{"compound": "C4MoTi2Zr", "space_group": "R3m", "system": "(11-20) surface plane, film 4.7 angstroms in thickness", "method": "PET-OMAD-S (machine-learned potential)", "surface energy γ [J m-2]": 3.47}
{"compound": "AgInMg2Se4", "space_group": "Cm", "system": "(010) surface plane, film 4.3 angstroms in thickness", "method": "PET-OMAD-S (machine-learned potential)", "surface energy γ [J m-2]": 0.34}
{"compound": "Pd2Si2Sr", "space_group": "I4/mmm", "system": "(100) surface plane, film 6.4 angstroms in thickness", "method": "HSE06", "remark": "doubtful: it includes the strain energy of another functional's geometry", "surface energy γ [J m-2]": 1.00}
{"compound": "GeNi3Si2", "space_group": "P21/m", "system": "(001) surface plane, film 7.9 angstroms in thickness", "method": "PBEsol", "surface energy γ [J m-2]": 1.95}
{"compound": "AuCoS2", "space_group": "R-3m", "system": "(10-10) surface plane, film 3.8 angstroms in thickness", "method": "PBEsol", "remark": "doubtful", "surface energy γ [J m-2]": 0.91}
{"compound": "AgLaO", "space_group": "P4/nmm", "system": "(100) surface plane, film 12.0 angstroms in thickness", "method": "HISS+SOC", "remark": "doubtful: it includes the strain energy of another functional's geometry", "surface energy γ [J m-2]": 0.74}
{"compound": "TiV3", "space_group": "P4/nmm", "system": "(100) surface, 7.5 Å film", "method": "r2SCAN+rVV10", "surface energy γ [J m-2]": 2.55}
{"compound": "Pt7Sn3", "space_group": "C2/m", "system": "(100) surface plane, film 22.8 angstroms in thickness", "method": "PET-OMat-S (machine-learned potential)", "surface energy γ [J m-2]": 0.78}
{"compound": "CuMg4Pd5", "space_group": "P4/mmm", "system": "(110) surface plane, film 8.9 angstroms in thickness", "method": "PBEsol", "surface energy γ [J m-2]": 1.30}
{"compound": "BiCa2F", "space_group": "P21/c", "system": "(001) surface plane, film 3.4 angstroms in thickness", "method": "HSE06", "surface energy γ [J m-2]": 0.44}
{"compound": "PdScSi", "space_group": "P-6m2", "system": "(11-20) surface plane, film 8.4 angstroms in thickness", "method": "PET-MAD-S 1.6 (machine-learned potential)", "surface energy γ [J m-2]": 1.87}
{"compound": "Al3As2P", "space_group": "I-4m2", "system": "(100) surface plane, film 6.0 angstroms in thickness", "method": "PBEsol", "surface energy γ [J m-2]": 0.92}